When Mo(CH₂CHCHCH₂)(CH₂CHCCH₂) adsorbed on Mo(110) with an O precoverage of 8.0 nm⁻² (lateral cell area: 1.12 nm²) is calculated with RPBE//rev-vdW-DF2 (remark: the same calculation in rev-vdW-DF2 missed its lab check on clean surfaces; the layer rearranges into a higher form than its reference, and a lower one may exist; it binds differently on the clean surface), the change in adsorption energy from the clean surface (positive if weaker) is 2.16 eV.

When NH2 adsorbed on Rh(111) precovered with 1.3 hfac per nm² (1.57 nm² cell, hfac: hexafluoroacetylacetonate) is calculated with rev-vdW-DF2 (remark: this method missed its lab check on clean surfaces; the clean surface's cell may differ in width), the change in adsorption energy from the clean surface (positive if weaker) is -0.23 eV.

We ran rev-vdW-DF2 on HCOO on the COD-covered Ru(0001) surface (1.3 COD nm⁻²) (1.59 nm² cell, cod: 1,5-cyclooctadiene) (remark: this method missed its lab check on clean surfaces; the clean surface's cell may differ in width) and found that its change in adsorption energy from the clean surface (positive if weaker) is -0.02 eV.